{"compound": "polar o-phase (Pca21) ZrO₂ (010) film with 6 layers of metal ions and vacuum on both sides", "system": "polar axis c, 2×1 cell, bare surfaces, 1 Ti substituting for Zr per 54 Å² cell, dopants in the second cation layer", "method": "r²SCAN+rVV10", "remark": "not checked against measurements", "energy to dissolve rutile TiO₂ in the host and precipitate monoclinic ZrO₂ [eV per Ti]": -0.333, "doping-induced shift of the dopant-side vacuum level relative to the far-side vacuum level [eV]": -0.19}
{"compound": "unsupported (110) slab of rutile SnO₂ (space group P42/mnm) containing 6 cation layers", "system": "2×1 lateral cell (43 Å²), no adsorbates, 1 substitutional Ti at Sn sites, dopants in cation layer 1 from the surface", "method": "r²SCAN on r²SCAN+rVV10 geometries", "remark": "not checked against measurements", "solution energy (taking up rutile TiO2 and giving off rutile SnO2) [eV per Ti]": -0.275, "doping-induced shift of the dopant-side vacuum level relative to the far-side vacuum level [eV]": -0.60}